First-principles data

zinc blende AlN co-doped with 25% Mg and 25% Zr on the cation sites (0 GPa, Al24Mg12Zr12N48 quasirandom supercell, single configuration) was studied in r2SCAN+rVV10, where its effective CN of Al equals 3.9, its d_mean(Al), bond length equals 1.911 Å, its effective CN of Zr equals 3.9, its d_mean(Zr), bond length equals 2.062 Å, its effective CN of Mg equals 3.9 and its d_mean(Mg), bond length equals 2.081 Å.